r2SCAN molecular dynamics predicts that the recoil ejection of MoCl2 from the surface of Cl-substituted monolayer MoS₂ (2.9 Cl per nm² on S sites) (13.12 eV outward normal kick, whole MoCl₂ moiety with shared ligands, anchored by 4 Mo-S and 4 Cl-Mo bonds, Mo 1.90 Å below the highest atom, 1.40 nm² cell, 0 K, 1 trajectory) has a magnetization integrated over the atomic spheres of the MoCl₂ at 14.8 fs of 0.48 Bohr magnetons, a magnetization integrated over the atomic spheres of the MoCl₂ at 30.71 fs of 1.51 Bohr magnetons, a magnetization integrated over the atomic spheres of the MoCl₂ at 49.44 fs of 2.28 Bohr magnetons, a magnetization integrated over the atomic spheres of the MoCl₂ at 72.46 fs of 2.34 Bohr magnetons, a magnetization integrated over the atomic spheres of the MoCl₂ at 97.45 fs of 2.46 Bohr magnetons and a magnetization integrated over the atomic spheres of the MoCl₂ at 125.57 fs of 2.77 Bohr magnetons.